trigonal Zr4S2Se3Te3 (space group No. 156) by r²SCAN+rVV10 -> mass density 5.372 g/cm3, mean nearest-neighbour distance 2.717 Å, lattice parameter a 3.746 Å, cell length c 26.67 Å, average distance from the Zr site to the atoms in its nearest-neighbour shell 2.733 Å
tetragonal Ni2FeGe (space group No. 123) by r2SCAN (remark: not the ground state; doubtful) -> volume 11.5 Å3/atom
Cs2NaAuCl6 (space group I4/mmm), -1.2% biaxial strain in the (110) plane by HSE06@PBE -> theoretical minimum direct band gap 2.160 eV
cubic AgK2SbBr6 (space group No. 225), at 1 GPa by HSE06@PBE -> theoretical band gap 1.45 eV